RPBE ΔSCF on r2SCAN+rVV10 geometries run on (2×2)-O/Ru(0001) (0.25 ML, hcp hollow), surface Ru atom (bonded to O and 9 Ru, and to C of the adsorbate; 1.1 Å below the adsorbate-free surface's top heavy atom; one of 2 alike) beside reacted AlHMe2 (split into CH4Al (on O and Ru) and CH3 (on Ru)), surface concentration Γ = 0.99 nm⁻² (remark: its lab check passed, but had no case like this; other products may be lower) finished: binding energy Eb of the ruthenium 3d5/2 level with respect to the Fermi energy after calibration to one experimental line = 280.12 eV, XPS chemical shift of Ru 3d5/2 from the substrate component = 0.13 eV
r2SCAN ΔSCF on r2SCAN+rVV10 geometries run on bare RuAl(110), surface Ru atom (bonded to 6 Al and 4 Ru, and to C of the adsorbate; 0.1 Å above the adsorbate-free surface's top heavy atom; one of 2 alike) beside reacted tricarbonyl(2,3-dimethylbutadiene)ruthenium (split into C8H10O2Ru (on Al and Ru) and CO (on Ru)), coverage 1.00 per nm² (remark: its lab check passed, but had no case like this; its calibration, in a metal, may not carry over; other products may be lower) finished: binding energy Eb of the ruthenium 3d5/2 level with respect to the Fermi energy after calibration to one experimental line = 278.69 eV